Computed values

Formula	System	Theory	Remark	Result
post-reaction complex of the ligand exchange Rh(CH2CHCH2)3 + Si2H6 → RhH(CH2CHCH2)2 + CH2CHCH2SiH2SiH3 in the gas phase	in the singlet electronic state	ωB97X-D3(BJ)	-	length of the Rh–C bond that is cleaved in the reaction 2.25 angstrom; Mayer bond index of the Rh-C bond that the reaction cleaves 0.99; length of the Si–H bond that is cleaved in the reaction 2.55 angstrom; Mayer bond index of the Si-H bond that the reaction cleaves 0.03; rhodium–hydrogen distance for the bond that the reaction forms 1.57 angstrom; Mayer bond order of the Rh–H bond formed in the reaction 0.71
polar orthorhombic (Pca21) Hf0.5Zr0.5O2 with Sb on 6.25% of the cation sites and compensating vacancies on 1.56% of the O sites	stress-free, one quasi-random Hf15Zr15Sb2O63 cell, single domain, axis 1 the long one and 3 along the polarization as counted from fluorite	r2SCAN	not checked against measurements	piezoelectric coefficient d33 -1.4 pm/V; piezoelectric coefficient d31 -4.0 pm/V; piezoelectric coefficient d32 -2.1 pm/V; piezoelectric coefficient d15 -4.2 pm/V; piezoelectric coefficient d24 7.6 pm/V; d33,f with in-plane substrate clamping, along c -3.20 pm/V
reaction N2H4* + Cl* → NH2NH* + HCl* on the W(110) surface	-	optB88-vdW//rev-vdW-DF2	the same calculation in rev-vdW-DF2 missed its lab check	activation energy relative to the separately adsorbed reactants 1.51 eV
Cu adatom on the mixed Al–Cu termination of C2/m CuAl(100)	lowest-energy termination of the ideal cut, indices refer to the β = 125° cell	r²SCAN + transition-state theory with r²SCAN vibrations	this method missed its lab check on pure metals' adatoms; a lower form of the defect may exist; this ideal face wouldn't be stable in equilibrium	log10 of the [0-10]-direction defect diffusion coefficient in cm²/s at 300 °C -5.1; log10 of the mass-transfer surface diffusivity δs·Ds in cm^3/s along [0-10] at 100 °C, stoichiometric composition -24.9; log10 of the mass-transfer surface diffusivity δs·Ds in cm^3/s along [0-10] at 300 °C, stoichiometric composition -19.9; log10 of the mass-transfer surface diffusivity δs·Ds in cm^3/s along [0-10] at 400 °C, stoichiometric composition -18.5
amorphous phase of In-Ga-Zn-O with 2:2:1 cation stoichiometry	O atom (bonded to 1 In, 1 Ga and 1 Zn; 2.72 Å from the defect) at interstitial H (charge -1; as a hydroxyl; nearest metals Ga at 2.3 Å, In at 2.4 Å, In at 2.4 Å, Zn at 2.5 Å and Ga at 2.5 Å)	r2SCAN	such values missed their lab check; a learned potential made the glass; it may ionize in a larger cell; metals trap two of the electrons, and in HSE06 such forms are almost never as stable as charge +1; the sign means little, as η is near 1	C_Q (e²qQ/h) of ¹⁷O 3.10 MHz; EFG asymmetry parameter η 0.95
amorphous phase of In-Ga-Zn-O with 1:1:2 cation stoichiometry	Zn atom (bonded to 4 O and 1 H; to 5 O without the defect; 1.62 Å from the defect) at an O vacancy holding one H (charge -1; as H on metal; the missing O was bonded to 1 Ga and 2 Zn; nearest metals Zn at 1.6 Å, Zn at 1.9 Å, Ga at 2.0 Å, Zn at 2.9 Å and Ga at 3.3 Å)	HSE06 on r²SCAN geometries	such values missed their lab check; a learned potential made the glass; it may ionize in a larger cell; metals trap two of the electrons, and in HSE06 such forms are almost never as stable as charge +1	⁶⁷Zn NQCC (C_Q) 13.8 MHz
thermal ALD of WSi2 on the Si-terminated (112) face of WSi2 in its tetragonal structure (WOF4 pulse, then SiCl4 pulse, then H2 pulse)	doses: 10 Pa for 2 s then 100 Pa for 10 s then 100 Pa for 10 s, with 5 s purges	a mean-field microkinetic model on r²SCAN+rVV10//rev-vdW-DF2 (worse than guessing on published processes)	this model missed its lab check; some by-products' volatility is assumed; saturation is unsure, as dense layers rebuild the surface; no growth of WSi2; that may be false, as this functional puts deposition too far uphill	net GPC (Si, 300 °C) 0.00 atoms/nm²; net GPC (W, 300 °C) 0.00 atoms/nm²
amorphous phase of In-Ga-Zn-O with 1:2:1 cation stoichiometry	O atom (neighbours Ga at 1.88 Å (which has 4 O), Ga at 1.92 Å (5 O), Zn at 2.21 Å (5 O), In at 2.31 Å (5 O); 2.72 Å from the defect) at an O vacancy holding two H (charge +1; as H2; the missing O was bonded to 2 In, 1 Ga and 1 Zn; nearest metals Zn at 2.3 Å, In at 2.3 Å, In at 2.5 Å, Ga at 2.5 Å and In at 3.3 Å)	r2SCAN	not checked against measurements; a learned potential made the glass; this form is never the stable one in HSE06	isotropic hyperfine interaction constant of the ¹⁷O nucleus -65.2 MHz; ¹⁷O hyperfine tensor eigenvalue closest to zero -55.7 MHz; principal ¹⁷O hyperfine coupling constant of intermediate magnitude -56.3 MHz; ¹⁷O hyperfine coupling Azz (largest-magnitude principal value) -83.8 MHz
gaseous Sn(tBu)(NMe2)	name: (tert-butyl)(dimethylamido)tin	ωB97M-V//ωB97X-D3(BJ)	-	spin multiplicity of the lowest electronic state 1
gaseous GeEtCl2	name: dichloro(ethyl)germanium	ωB97M-V//ωB97X-D3(BJ)	not checked against measurements	vertical ionization potential 8.58 eV; adiabatic ionization potential 7.52 eV; E(neutral) − E(anion) with both at the neutral equilibrium geometry 1.99 eV; adiabatic electron affinity Eea 2.88 eV; anion vertical electron detachment energy (VEDE) 3.41 eV
isolated Zr atom on substrate-free 1H-MoS2 single layer with a through-thickness S divacancy, one S atom missing from each face at the same lateral site	adsorption configuration, supercell of 79 atoms excluding the adatom	r²SCAN+rVV10	-	energy of the highest occupied state referenced to the atom-side vacuum level -5.50 eV; LUMO energy referenced to vacuum at the atom-bearing face -4.29 eV
loss of one O atom from adsorbed CHCHO to the Cu(111) surface, leaving C2H2* and O*	-	harmonic transition-state theory on rev-vdW-DF2	this method missed its lab check on barriers	lg(k_fwd/s⁻¹) at 200 °C -4.4; lg(k_fwd/s⁻¹) at 300 °C -1.5; lg(k_fwd/s⁻¹) at 400 °C 0.7; log10 of the backward rate constant in site⁻¹ s⁻¹ at 300 °C and unit coverages 3.6
amorphous phase of In-Ga-Zn-O with 2:1:1 cation stoichiometry	Zn atom (bonded to 5 O; 3.23 Å from the defect) at interstitial H (charge -1; as a hydroxyl; nearest metals Ga at 2.4 Å, Ga at 2.7 Å, In at 2.7 Å, Ga at 2.8 Å and Ga at 3.1 Å)	LAK on r²SCAN geometries	such values missed their lab check; a learned potential made the glass; the structure isn't a minimum in HSE06; it may ionize in a larger cell; metals trap two of the electrons, and in HSE06 such forms are almost never as stable as charge +1	⁶⁷Zn NQCC (C_Q) 17.6 MHz
hydroxylated monoclinic HfO2(-111), with 2.3 terminal OH and 2.3 bridging OH per nm², then modified (OH replaced by Cl: 3.1 per nm²)	recoil ejection of Cl from the surface, Cl recoil perpendicular to and away from the surface, site 0.28 Å below the outermost atom, 2 Cl–Hf surface bonds, cell area 1.31 nm², 0 K	r²SCAN molecular dynamics	not checked against measurements	estimated residual outward kinetic energy of Cl after escape, for a recoil energy of 8.26 eV 1.85 eV
low-density a-InGaZnO4 (ρ = 5.53 g/cm³)	Zn atom (bonded to 4 O at 1.92 to 2.03 Å) (the higher in coupling of 2 such), non-defective cell, melt-quench realization 2	r2SCAN	such values missed their lab check; a learned potential made the glass; the sign means little, as η is near 1	⁶⁷Zn NQCC (C_Q) 22.5 MHz; EFG asymmetry parameter η 0.91
the gas-phase reaction Si(OtBu)4 + H2O → Si(OH)(OtBu)3 + tBuOH	-	PBE0-D3(BJ)	not checked against measurements; the barrier from the reactants' complex may be much higher	single-step enthalpy barrier at 298 K from separated reactants 122.2 kJ/mol; ΔS_act at 298 K, 1 bar (one step, reactants at infinite separation) -160 J/(mol K)
Hf substitutional at the Se site of freestanding single-layer 1T-HfSe2	-	HSE06	a further charge may be stable	stable charge state, max. 2 e; lowest thermodynamically stable charge state 0.00 e
gas-phase reaction AlH2(CH3O) → AlH2 + CH3O	-	optB88-vdW//PBE0-D3(BJ)	not checked against measurements	298 K enthalpy of reaction 458.9 kJ/mol
Si-terminated C49-TiSi2(021) (lattice parameters a < c < b) covered with atomic titanium	slab cell with a surface area of 1.36 nm²	optB88-vdW//rev-vdW-DF2	not checked against measurements; the surface itself rearranges	E_form per adsorbate (mean, 5.2 nm⁻², μ_Ti = bulk Ti) -0.17 eV
gas-phase dissociative ionization e⁻ + Si(NEt2)(OMe)3 → Si(NEt2)(OMe)2 + OCH3⁺ (rearranged) + 2 e⁻	-	B2GP-PLYP-D3(BJ)//ωB97X-D3(BJ)	not checked against measurements	thermodynamic threshold energy at 0 K 12.42 eV
Al_4 cluster on α-cristobalite SiO2(101) functionalized with F at 4.9 per nm²	no reaction with the surface	HSE06+D3(BJ)//r²SCAN+rVV10	the same calculation in r2SCAN+rVV10 missed its lab check; rests on an intact structure that is metastable against reacting with the surface	energy of the heaped or upright form less the flat-lying form 0.06 eV
SiH2Cl2 on fluorinated monoclinic ZrO2(-111) with 18.0 F/nm²	non-dissociative adsorption, θ = 0.75 nm⁻²	r²SCAN+rVV10	the surface is metastable, as it has a lower form	shortest non-bonded adsorbate Cl to surface Zr distance 3.66 angstrom; largest Si-Cl bond length change upon adsorption 0.021 angstrom; largest Si-H bond length change upon adsorption -0.004 angstrom
Y-doped polar orthorhombic ZrO2 (Pca2₁) with Y on 6.25% of cation sites and charge-compensating vacancies on 1.56% of O sites	(111) film, +1% epitaxial strain, one Zr30Y2O63 SQS supercell	r²SCAN+rVV10	-	Y effective coordination number 6.4; average bond length of Y 2.269 angstrom; Zr effective coordination number 6.6; average bond length of Zr 2.149 angstrom; O effective coordination number 3.4; average bond length of O 2.153 angstrom
OSG network (SiCOH) of composition Si30C10O55H30 with a third as many CH3 groups as silicon atoms	one Cl2 molecule, transition state at the bottleneck of one cell, ring of 13 Si and 13 O atoms, centered 1.66 Å from the nearest atom of the unperturbed glass, shortest contact Cl–H 2.61 Å	r²SCAN+rVV10	the glass is a bond-switching model; a lower path may be missing	harmonic vibrational frequency of the guest's highest mode with the glass atoms frozen 560 cm-1; 2nd highest guest harmonic frequency in the frozen-host approximation 140 cm-1; rigid-host harmonic frequency ω of guest mode 3 (in descending order of frequency) 110 cm-1; 4th highest harmonic eigenfrequency of the guest with the glass immobilised 90 cm-1; 5th highest harmonic eigenfrequency of the guest with the glass immobilised 90 cm-1